- In-Ga-Zn oxide (amorphous, 2:1:3 metal atomic ratio), O atom (of a hydroxyl; neighbours Zn at 1.94 Å (which has 4 O), Zn at 2.08 Å (4 O), Zn at 2.26 Å (5 O); H at 0.996 Å; 1.0 Å from the defect) at interstitial H (charge -1; as a hydroxyl; nearest metals Zn at 2.3 Å, Zn at 2.3 Å, Zn at 2.5 Å, Zn at 2.6 Å and Zn at 2.8 Å): HSE06 ΔSCF on r²SCAN geometries (remark: a learned potential made the glass; metals trap two of the electrons, and in HSE06 such forms are almost never as stable as charge +1; includes a lasting rearrangement of the glass; without the cell's charged background, about 0.2 eV higher per unit of positive charge) core-level O 1s binding-energy shift (relative to its element's mean in the defect-free film) 0.73 eV
- In-Ga-Zn oxide (amorphous, 5:1:6 metal atomic ratio), O atom (neighbours Zn at 1.94 Å (which has 4 O), Zn at 2.00 Å (4 O), In at 2.11 Å (4 O), In at 2.11 Å (6 O); 2.87 Å from the defect) at an O vacancy holding two H (charge 0; as two H on metals; the missing O was bonded to 1 In and 2 Zn; nearest metals Zn at 1.9 Å, In at 2.1 Å, Zn at 2.1 Å, Zn at 2.8 Å and Zn at 3.0 Å): r²SCAN ΔSCF (remark: not checked against measurements; a learned potential made the glass; includes a lasting rearrangement of the glass) core-level O 1s binding-energy shift (relative to its element's mean in the defect-free film) -0.21 eV
- bare rutile TiO2(110), O atom (in C5HF6O2; bonded to C, and to Ti of the surface; one of 2 alike) of reacted hexafluoroacetylacetone (enol) (split into C5HF6O2 (on Ti) and H (on O)), coverage 0.87 per nm²: PBEsol ΔSCF on r²SCAN+rVV10 geometries (remark: not checked against measurements; other products may be lower) core-level O 1s binding-energy shift (relative to O bonded to C in gaseous Hhfac) -1.21 eV
- amorphous In-Zn mixed oxide with a molar In-to-Zn ratio of 2:1, O atom (neighbours Zn at 1.98 Å (which has 4 O), Zn at 2.00 Å (4 O), Zn at 2.16 Å (4 O), In at 2.20 Å (5 O); 1.61 Å from the defect) at an O vacancy (charge +2; the missing O was bonded to 1 In and 3 Zn; nearest metals Zn at 1.8 Å, Zn at 2.0 Å, In at 2.7 Å, Zn at 2.7 Å and In at 3.3 Å): LAK ΔSCF on r²SCAN geometries (remark: not checked against measurements; a learned potential made the glass; without the cell's charged background, about 0.2 eV higher per unit of positive charge) core-level O 1s binding-energy shift (relative to its element's mean in the defect-free film) 0.75 eV